We ran DFT (r2SCAN) on CdSeO4·H2O (space group P21/c) (remark: without LO-TO splitting) and found that its highest zone-center phonon frequency is 3322 cm-1.

We ran DFT (r2SCAN) on BaGdO₃ (space group #74) (remark: has imaginary modes; without LO-TO splitting) and found that its highest zone-center phonon frequency is 568 cm-1.

When La₂O₂(SeO₄) (space group #15) is calculated with DFT (r2SCAN) (remark: without LO-TO splitting), the highest zone-center phonon frequency is 883 cm-1.

We ran r²SCAN+rVV10 on As₂S₃ (space group #166) (remark: has imaginary modes; without LO-TO splitting) and found that its highest zone-center phonon frequency is 343 cm-1.

We ran DFT (r2SCAN) on double perovskite Ba₂LuNbO₆ (remark: has imaginary modes; without LO-TO splitting) and found that its highest zone-center phonon frequency is 805 cm-1.

When Ba₃Sn₂P₄ (space group #14) is calculated with r²SCAN+rVV10 (remark: without LO-TO splitting), the highest zone-center phonon frequency is 321 cm-1.

We ran DFT (r2SCAN) on Sr₂ScSbO₆ (space group #12) (remark: without LO-TO splitting) and found that its highest zone-center phonon frequency is 784 cm-1.

We ran r²SCAN+rVV10 on MgHgSe2 (space group Cm) (remark: without LO-TO splitting) and found that its highest zone-center phonon frequency is 258 cm-1.